First-principles data

* L12 NbZn3, (001) single crystal, transport along [100], fully diffuse surface scattering (p = 0): r2SCAN + a Boltzmann size-effect model (remark: not checked against measurements; its bulk resistivity comes from a calculation that missed its lab check) resistivity at 295 K for a film thickness of 5 nm 23.4 μΩ cm, resistivity at 295 K for a film thickness of 10 nm 18.3 μΩ cm, resistivity at 295 K for a film thickness of 20 nm 15.1 μΩ cm
* Cu2HfIn (space group Fm-3m), averaged over orientations, single crystal with fully diffuse surfaces: PBEsol + a Boltzmann size-effect model (remark: not checked against measurements; its bulk resistivity comes from a calculation that missed its lab check) resistivity at 295 K for a film thickness of 5 nm 24.7 μΩ cm, resistivity at 295 K for a film thickness of 10 nm 18.7 μΩ cm, resistivity at 295 K for a film thickness of 20 nm 15.6 μΩ cm, resistivity at 295 K for a film thickness of 50 nm 13.8 μΩ cm
* CaPt5 (space group P6/mmm), (0001) top surface, current in that plane and perpendicular to [11-20], single crystal with fully diffuse surfaces: r2SCAN + a Boltzmann size-effect model (remark: not checked against measurements; its bulk resistivity comes from a calculation that missed its lab check) resistivity at 295 K for a film thickness of 5 nm 29.2 μΩ cm, resistivity at 295 K for a film thickness of 10 nm 25.0 μΩ cm, resistivity at 295 K for a film thickness of 20 nm 22.7 μΩ cm
* TiPt8 (space group I4/mmm), (001) top surface, current along [100], single crystal with fully diffuse surfaces: r2SCAN + a Boltzmann size-effect model (remark: not checked against measurements; its bulk resistivity comes from a calculation that missed its lab check) resistivity at 295 K for a film thickness of 5 nm 21.4 μΩ cm, resistivity at 295 K for a film thickness of 10 nm 17.3 μΩ cm, resistivity at 295 K for a film thickness of 20 nm 15.0 μΩ cm
* Ru2B3 (space group P6_3/mmc, No. 194), monocrystalline with (0001) top facet, current flow in the plane of that facet and normal to [11-20], zero surface specularity: r2SCAN + a Boltzmann size-effect model (remark: not checked against measurements; its bulk resistivity comes from a calculation that missed its lab check) resistivity at 295 K for a film thickness of 5 nm 8.07 μΩ cm, resistivity at 295 K for a film thickness of 10 nm 6.25 μΩ cm, resistivity at 295 K for a film thickness of 20 nm 5.25 μΩ cm
* Nb2SnC MAX phase, monocrystalline, zero surface specularity, mean over crystallographic orientations: r2SCAN + a Boltzmann size-effect model (remark: not checked against measurements; its bulk resistivity comes from a calculation that missed its lab check) resistivity at 295 K for a film thickness of 5 nm 32.1 μΩ cm, resistivity at 295 K for a film thickness of 10 nm 25.7 μΩ cm, resistivity at 295 K for a film thickness of 20 nm 22.4 μΩ cm, resistivity at 295 K for a film thickness of 50 nm 20.6 μΩ cm
* SrCu2Ga (space group R-3m, No. 166), monocrystalline with (11-20) top facet, current flow in the plane of that facet and normal to [1-10-1], zero surface specularity: r2SCAN + a Boltzmann size-effect model (remark: not checked against measurements; its bulk resistivity comes from a calculation that missed its lab check) resistivity at 295 K for a film thickness of 5 nm 44.1 μΩ cm, resistivity at 295 K for a film thickness of 10 nm 33.6 μΩ cm, resistivity at 295 K for a film thickness of 20 nm 27.9 μΩ cm
* α-Ti (space group P6_3/mmc, No. 194), (10-10) single crystal, transport along [-12-10], fully diffuse surface scattering (p = 0): PBEsol + a Boltzmann size-effect model (remark: the lattice has imaginary phonons at 295 K in one or more functionals) resistivity at 295 K for a film thickness of 5 nm 58.8 μΩ cm, resistivity at 295 K for a film thickness of 10 nm 53.7 μΩ cm, resistivity at 295 K for a film thickness of 20 nm 51.2 μΩ cm
* ZrP (space group Fm-3m), averaged over orientations, single crystal with fully diffuse surfaces: PBEsol + a Boltzmann size-effect model (remark: not checked against measurements; its bulk resistivity comes from a calculation that missed its lab check) resistivity at 295 K for a film thickness of 5 nm 32.5 μΩ cm, resistivity at 295 K for a film thickness of 10 nm 27.4 μΩ cm, resistivity at 295 K for a film thickness of 20 nm 25.0 μΩ cm, resistivity at 295 K for a film thickness of 50 nm 23.7 μΩ cm
* Ni2Ga3 (space group P-3m1), averaged over orientations, single crystal with fully diffuse surfaces: RPBE + a Boltzmann size-effect model (remark: not checked against measurements; its bulk resistivity comes from a calculation that missed its lab check) resistivity at 295 K for a film thickness of 5 nm 23.0 μΩ cm, resistivity at 295 K for a film thickness of 10 nm 16.5 μΩ cm, resistivity at 295 K for a film thickness of 20 nm 12.9 μΩ cm, resistivity at 295 K for a film thickness of 50 nm 10.6 μΩ cm
* Al2CuMg (space group Cmcm, No. 63), monocrystalline, zero surface specularity, mean over crystallographic orientations: RPBE + a Boltzmann size-effect model (remark: not checked against measurements; its bulk resistivity comes from a calculation that missed its lab check) resistivity at 295 K for a film thickness of 5 nm 18.8 μΩ cm, resistivity at 295 K for a film thickness of 10 nm 13.2 μΩ cm, resistivity at 295 K for a film thickness of 20 nm 10.1 μΩ cm, resistivity at 295 K for a film thickness of 50 nm 8.04 μΩ cm
* half-Heusler MgPtSb, monocrystalline, zero surface specularity, mean over crystallographic orientations: PBEsol + a Boltzmann size-effect model (remark: not checked against measurements; its bulk resistivity comes from a calculation that missed its lab check) resistivity at 295 K for a film thickness of 5 nm 22.8 μΩ cm, resistivity at 295 K for a film thickness of 10 nm 17.4 μΩ cm, resistivity at 295 K for a film thickness of 20 nm 14.5 μΩ cm, resistivity at 295 K for a film thickness of 50 nm 12.8 μΩ cm